First-principles data

SrCoNi2 (R-3m, No. 166) by MACE-MPA-0 (machine-learned potential) => bulk modulus 72 GPa
Ti6C5 (C2/m, No. 12) by DFT (PBEsol) => bulk modulus 219 GPa
Ba3CaCo2Na2N2 (Fmmm) by SevenNet-0 (machine-learned potential) => bulk modulus 37 GPa
NbNi5 (F-43m, No. 216) by HSE06 hybrid DFT => bulk modulus 231 GPa
MgAg2SiSSe3 (Cm, No. 8) by SevenNet-0+D3(BJ) (machine-learned potential) => bulk modulus 49 GPa
TiNi8 (I4/mmm, No. 139) by EAM (force field) => bulk modulus 168 GPa
Ti4Rh5Al (P4/mmm, No. 123) by DFT (PBEsol) => bulk modulus 210 GPa
Ti5S4 (I4/m) by PET-OMat-S (machine-learned potential) => bulk modulus 98 GPa
Ti5Co4Cu (P4/mmm, No. 123) by EAM (force field) => bulk modulus 125 GPa
Sr3MgPd3 (Cmcm, No. 63) by PET-MAD-S 1.6 (machine-learned potential) => bulk modulus 47 GPa
PdNi3GeSi (P3m1, No. 156) by DFT (PBEsol) => bulk modulus 202 GPa
BeAg2SiSe4 (I-4, No. 82) by PET-OMat-S (machine-learned potential) => bulk modulus 56 GPa